At the r2SCAN meta-GGA level, sodium thioantimonate (Na3SbS4) in P-43m, no. 215 (remark: doubtful) shows a harmonic average of the effective mass of holes over crystal directions of 2.648 m_e.

At the HSE06 hybrid DFT level, InB3N2Sb2 in P-4m2, no. 115 shows a ΔHf of 0.6 eV atom⁻¹.